DFT results

PtIrSi2 (space group Pmn2_1, no. 31) by r²SCAN → density 12.61 g/cm^3, average nearest-neighbour interatomic distance 2.399 angstrom, lattice parameter a 3.545 angstrom, lattice parameter b 5.446 angstrom, unit-cell edge length c 6.049 angstrom, average Ir-site bond length (10 nearest neighbors) 2.652 angstrom